Simulation summary

formula; symmetry; theory; result
As₂LaPtRh; P4/nmm; r2SCAN; "per-atom electron population of the occupied La(5d) states 2.1; DOS-weighted average of E − EF over occupied La 5d states -2.92 eV; per-atom electron population of the occupied La(4f) states 0.2; DOS-weighted average of E − EF over occupied La 4f states -2.01 eV; per-atom electron population of the occupied Pt(5d) states 8.8; DOS-weighted average of E − EF over occupied Pt 5d states -4.24 eV"
C₁₀H₁₀Br₂Cl₄CuN₂; C2/c; r2SCAN+rVV10; "minimum N–H interatomic distance 1.05 Å; minimum H–C interatomic distance 1.08 Å; minimum N–C interatomic distance 1.34 Å; minimum C–Br interatomic distance 1.87 Å; minimum H–Cl interatomic distance 1.99 Å; minimum Cu–Cl interatomic distance 2.24 Å"
La₂Pd₂Pt; Immm; r2SCAN; "wavelength at the reflectance minimum 470 nm; reflectivity at the bottom of the spectral dip 40 %"
Ni₇V; P-6m2; r2SCAN; E_f -0.04 eV atom⁻¹